Simulation summary

| compound | space group | system | functional | remark | result |
|---|---|---|---|---|---|
| β-Si3N4 | P63/m | Sb on N's site, charge -1, spin 1/2, on the N site with 3 Si at a mean 1.74 Å, about Cs symmetry, nucleus: Si with 3 N at 1.76 to 1.83 Å and 1 Sb at 2.36 Å, with the most spin | r2SCAN on HSE06 geometries | this charge is never the stable one; the isotropic part lacks core polarization | A_iso(²⁹Si) -468 MHz; ²⁹Si anisotropic hyperfine parameter b (with A∥ = a + 2b) -31.2 MHz |
| amorphous indium gallium zinc oxide with an atomic ratio of In:Ga:Zn = 3:1:2 | - | O atom (bonded to 2 In and 2 Zn; 3.05 Å from the defect) at an O vacancy (charge +2; the missing O was bonded to 3 In and 1 Zn; nearest metals Zn at 1.9 Å, In at 2.3 Å, In at 2.4 Å, In at 2.6 Å and In at 3.4 Å) | HSE06 on r2SCAN geometries | such values missed their lab check; a learned potential made the glass; includes a lasting rearrangement of the glass | electric quadrupole coupling constant C_Q of the O-17 nucleus 3.89 MHz |